Simulation summary

amorphous InGaZnO4 of low density (5.24 g/cm³), Zn atom (bonded to 3 O and 1 H; to 4 O without the defect; 1.75 Å from the defect) at interstitial H (charge -1; as H on metal; nearest metals Zn at 1.7 Å, Zn at 1.8 Å, Zn at 2.9 Å, In at 3.0 Å and Ga at 3.6 Å) | r2SCAN meta-GGA (remark: such values missed their lab check; a learned potential made the glass; usually not the lowest form at this charge; includes a lasting rearrangement of the glass) | quadrupole coupling C_Q of ⁶⁷Zn 20.9 MHz | field-gradient asymmetry η 0.73